Task: estimate the r²SCAN+U result for Li3Co2Fe2O8 (C2/m, #12).
Answer: maximum on-site magnetic moment 3.97 Bohr magnetons, spontaneous magnetization 0.00 T and energy gain of the FM state over the most stable alternative spin configuration -21 meV per magnetic atom

Task: estimate the r²SCAN+U result for RbCuNiF6 (F-43m, #216).
Answer: formation energy per atom -2.20 eV/atom